First-principles data

Formula, Space group, Theory, Magnitude of the Hg quadrupole coupling constant [MHz], Hg NQR frequency ν_NQR (highest line) [MHz]
RbHgBrCl2, Cmcm, r2SCAN+rVV10, 363, 181